Simulation summary

HSE06 run on rock-salt YSe in Fm-3m, r2SCAN structure (remark: the lattice has imaginary phonons at 295 K in one or more functionals) finished: ⟨v_F⟩ = 10.1 ×10⁵ m/s